- Hf1 O4 Zr1 (Pc, monoclinic), O_i, polar orthorhombic phase, Hf and Zr in alternate (001) planes, charge 0, at a 3-fold site of O, C1 symmetry, local vibrational mode: the only one, mainly a stretch of O-O: HSE06 at r2SCAN's lattice (remark: its lab check passed, but had no case like this; the structure may be metastable in r2SCAN) harmonic vibrational frequency 1051 1/cm